According to r2SCAN, Na3Sn (space group Fm-3m) has a net spin moment of 0.0 Bohr magnetons per atom.